{"compound": "silicon (Si)", "space_group": "Fd-3m", "system": "silver interstitial at the extrinsic Frank partial, Burgers vector 1/3⟨111⟩, line along ⟨110⟩, fault plane (111), core structure: 5/7 ring, with every atom fourfold, one defect per 15.4 Å of line", "method": "r²SCAN", "remark": "this method missed its lab check", "segregation energy to the dislocation for charge state +1, sign chosen so that positive means attraction [eV]": 1.05}
{"compound": "SiC", "space_group": "F-43m", "system": "Ga on Si's site at the Si core of the Lomer edge dislocation, Burgers vector 1/2⟨110⟩, line along ⟨110⟩, glide plane (001), core structure: 5/7 ring, one defect per 12.3 Å of line", "method": "dielectric-dependent r2SCAN hybrid on r2SCAN geometries", "remark": "the same calculation in r2SCAN missed its lab check in Si; the crystal between the cell's cores is strongly sheared", "segregation energy to the dislocation for charge state -1, sign chosen so that positive means attraction [eV]": 0.77}
{"compound": "Cu", "space_group": "Fm-3m", "system": "Bi on Cu's site at the 1/2⟨110⟩ 60° dislocation, Burgers vector 1/2⟨110⟩, line along ⟨110⟩, glide plane (111), one defect per 7.6 Å of line", "method": "GGA-PBEsol", "remark": "the same calculation in r2SCAN missed its lab check", "defect–dislocation binding energy, positive for attraction [eV]": 0.74}
{"compound": "InP", "space_group": "F-43m", "system": "As on P's site at the In core of the 30° Shockley partial, Burgers vector 1/6⟨112⟩, line along ⟨110⟩, glide plane (111), core structure: glide set, with its core atoms paired along the line, one defect per 16.7 Å of line", "method": "HSE06 on r2SCAN geometries", "remark": "the same calculation in r2SCAN missed its lab check in Si", "E_b to the dislocation (E_b > 0 attractive), E_F − E_VBM = 0.83 eV [eV]": 0.13, "E_b to the dislocation (E_b > 0 attractive), E_F − E_VBM = 1.33 eV [eV]": 0.11}
{"compound": "gallium arsenide (GaAs)", "space_group": "F-43m", "system": "Cd_Ga at the As core of the 30° Shockley partial dislocation, Burgers vector 1/6⟨112⟩, line along ⟨110⟩, glide plane (111), core structure: glide set, with its core atoms paired along the line, one defect per 16.0 Å of line", "method": "dielectric-dependent r2SCAN hybrid on r2SCAN geometries", "remark": "the same calculation in r2SCAN missed its lab check in Si; includes the potential of a charged line, which depends on the cell", "segregation energy to the dislocation for charge state -1, sign chosen so that positive means attraction [eV]": 0.58}
{"compound": "germanium (Ge)", "space_group": "Fd-3m", "system": "Ni interstitial at the 30° Shockley partial dislocation, Burgers vector 1/6⟨112⟩, line along ⟨110⟩, glide plane (111), core structure: glide set, with its core atoms paired along the line, one defect per 16.1 Å of line", "method": "r²SCAN", "remark": "this method missed its lab check in Si", "segregation energy to the dislocation for charge state 0, sign chosen so that positive means attraction [eV]": 0.57}
{"compound": "molybdenum (Mo)", "space_group": "Im-3m", "system": "He interstitial at a ⟨100⟩ edge dislocation, dislocation with b = ⟨100⟩ lying along ⟨011⟩ in the (011) slip plane, defect–image distance 8.9 Å along the line", "method": "RPBE on PBEsol geometries", "remark": "the same calculation in r2SCAN missed its lab check in other metals", "defect–dislocation binding energy, positive for attraction [eV]": 3.05}
{"compound": "GaN", "space_group": "P63mc", "system": "Cu on Ga's site at the threading edge (a-type) dislocation, Burgers vector 1/3⟨11-20⟩, line along [0001], glide plane (1-100), core structure: 5/7 ring, one defect per 10.4 Å of line", "method": "r²SCAN", "remark": "this method missed its lab check in Si", "E_b to the dislocation, attraction positive, E_F − E_VBM = 51% of E_g, q = 0 at the core and -1 in the bulk [eV]": 2.50, "segregation energy to the dislocation for charge state 0, sign chosen so that positive means attraction [eV]": 2.79}